First-principles data

[HISS] gallium nitride, Li_Ga–Al_Ga center, net spin 3 μB at charge +1 and 2 μB at charge 0 (remark: the same atoms are lower as another defect; the spin is unsure; such values missed their lab check): vertical transition energy for radiative electron capture, initial charge state +1 = 2.81 eV, vertical absorption energy for exciting a valence band electron to the defect at charge +1 = 1.24 eV
[B3LYP-D4/C-PCM with no outer waters] aqueous [Hf(C5H7O2)2(OH)2(H2O)], pentagonal bipyramidal, singlet, ligand bound by 4 carbonyl O; ligand, in any protonation state: acetylacetonate: bond distance d(O–H) for the H with the most positive atomic charge = 0.971 Å, zero-point vibrational energy (ZPVE) = 715.1 kJ/mol, number of atoms coordinated to Hf = 7
[r2SCAN] theta-alumina, point defect Niᵢ, in the lowest form on its migration path (remark: a rival form or path lies close; not checked against measurements): relaxation volume of the defect with charge +2, electron chemical potential at the VBM = 12.2 Å³, relaxation volume in charge state +2 with the Fermi level at the conduction band minimum = 26.6 Å³
[LAK on r2SCAN geometries] amorphous Ga-Zn oxide (Ga:Zn = 1:1), Zn atom (neighbours O at 1.89, 1.98, 1.99 and 2.20 Å; nearest metal Ga at 2.82 Å; 2.29 Å from the defect) at an O vacancy (charge +2; the missing O was bonded to 2 Ga and 1 Zn; nearest metals Ga at 1.7 Å, Ga at 2.0 Å, Zn at 2.3 Å, Ga at 2.6 Å and Ga at 2.7 Å) (remark: such values missed their lab check; a learned potential made the glass): ⁶⁷Zn quadrupole coupling C_Q (eQV_zz/h) = 30.7 MHz, EFG tensor asymmetry = 0.44
[PBEsol on HSE06 geometries] silicon, S_Si–Au_Si center, charge 0, spin 1/2, about Cs symmetry, nucleus: S with 3 Si at 2.31 Å and 1 Au at 2.77 Å, part of the defect, 2.77 Å from the atom with the most spin (remark: the isotropic part lacks core polarization): ³³S hfcc a_iso = 2.50 MHz, ³³S axial hyperfine coupling constant b (where A∥ = a + 2b) = 0.74 MHz
[r2SCAN+rVV10] SnF₄ bulk phase [I4/mmm], etch reaction SnF4(s) + C2H6(g) → SnF3(C2H5)(g) + HF(g): energy change of the overall reaction per etched atom = 2.43 eV
[HSE06] Ga on Al's site near the interface of Al2O3 on GaN(0001), 0.9 Å into the amorphous Al2O3 from interface 2, the N face, (000-1), of GaN against Al2O3, at a site bonded to 1 N + 3 O, Fermi level at the VBM of GaN, against α-Ga and fcc Al (remark: one site in one model; a hybrid's energy for a metal is a doubtful reference; not checked against measurements): ΔHf (q = 0) = 2.53 eV
[PBE0-D4//rev-vdW-DF2] sublimation 1/2 Ga2(C5H10N)2(Me)4(s) → GaC7H16N(g) (C5H10N has SMILES [NH-]C1CCCC1), molecular crystal, space group P21, hypothetical packing copied from the Al analogue (remark: the same calculation in rev-vdW-DF2 missed its lab check on differences between like compounds): static-lattice sublimation energy = 159.4 kJ/mol, heat of sublimation at 298 K = 153.1 kJ/mol
[r2SCAN+rVV10] clean (111) surface of iridium, surface Ir atom (bonded to 9 Ir, and to Cl of the adsorbate; 0.1 Å above the adsorbate-free surface's top heavy atom; one of 2 alike) beside intact adsorbed NbCl5, coverage 0.98 per nm²: shortest Ir-Ir bond distance = 2.68 Å, d_max(Ir–Ir) = 2.77 Å, Ir–Cl bond length to the adsorbate = 2.39 Å
[LAK on r2SCAN geometries] a-In–Ga–Zn–O with cation ratio In:Ga:Zn = 3:1:1, hydroxyl's O at interstitial H (charge +1) (remark: such values missed their lab check; a learned potential made the glass; some sites aren't minima in HSE06; some sites include a lasting rearrangement of the glass): average magnitude of C_Q = e²qQ/h for ¹⁷O across 32 sites = 5.62 MHz, minimum absolute nuclear quadrupole coupling constant C_Q of oxygen-17 among 32 sites = 3.65 MHz, maximum magnitude of the ¹⁷O quadrupolar coupling constant C_Q over 32 sites = 7.31 MHz, 1σ scatter of absolute ¹⁷O C_Q values over 32 sites = 0.96 MHz, average absolute ¹⁷O quadrupole coupling constant C_Q for the 5 sites where O is bonded to 2 In and 1 Zn = 6.00 MHz, ¹⁷O quadrupole coupling constant magnitude C_Q averaged over the 13 sites where the ¹⁷O bonds to 3 In = 5.54 MHz
[r2SCAN ΔSCF on r2SCAN+rVV10 geometries] clean (0001) surface of ruthenium, surface Ru atom (bonded to 9 Ru, and to N and Zr of the adsorbate; 0.1 Å above the adsorbate-free surface's top heavy atom) beside intact adsorbed ZrCp(NMe2)3, coverage 0.99 per nm² (remark: its lab check passed, but had no case like this; partly dissociated, with a bond stretched by over 18%): EB(Ru 3d5/2) (EF = 0, calibrated to one experimental line) = 279.79 eV, Ru 3d5/2 relative binding energy (substrate line set to zero) = -0.20 eV, initial-state contribution to the Ru 3d5/2 core-level shift relative to the substrate peak = -0.21 eV, final-state contribution to the Ru 3d5/2 core-level shift relative to the substrate peak = 0.01 eV
[r2SCAN] hafnium silicate [I4₁/amd], V_Hf–P_Si center, charge -1 (remark: such values missed their lab check): O 1s binding energy shift from the defect-free crystal in the initial-state approximation, for one atom 2.9 Å from the defect centre (highest value of 3 site types at this distance) = 0.30 eV, initial-state Si 2p core-level shift ΔEB with respect to the perfect crystal for the atom at 2.9 Å from the defect centre = -0.19 eV, initial-state O 1s core-level shift ΔEB with respect to the perfect crystal for the atom at 3.0 Å from the defect centre = -1.78 eV, initial-state O 1s core-level shift ΔEB with respect to the perfect crystal for the atom at 3.2 Å from the defect centre = 1.76 eV, initial-state Si 2p core-level shift ΔEB with respect to the perfect crystal for the atom at 4.0 Å from the defect centre = -0.82 eV, initial-state O 1s core-level shift ΔEB with respect to the perfect crystal for the atom at 4.1 Å from the defect centre = -1.15 eV